First-principles data

Within r2SCAN+rVV10, ordered In₀.₅Ga₀.₅P₀.₇₅As₀.₂₅ (No. 6) (+1.5% biaxial strain parallel to (001)) is found to have a m_e* of 0.08 m_e.
Within r2SCAN+rVV10, CdGeAl₂O₅ (No. 156) (remark: doubtful) is found to have a m_e* of 0.43 m_e.
Within mBJ, Mg4Zn4S7Se (P3m1) is found to have a m_e* of 0.30 m_e.
Experiment gives unstrained BaTiO3 (P4mm) an electron mass of 6.5 m_e. BaTiO₃ (barium titanium oxide) (No. 38) (+1.8% shear deformation between [001] and [010]) was studied in TASK, where its m_e* equals 0.88 m_e.